First-principles data

Hf4Be2GeSiTe2 (Pmm2) (element: Ge) was studied in r²SCAN+rVV10, where its field gradient Vzz at Ge equals -1.35 10²¹ V/m², its asymmetry η of the gradient at Ge equals 0.30, its quadrupole coupling of ⁷³Ge equals 6.41 MHz and its frequency of ⁷³Ge's highest NQR line equals 1.06 MHz.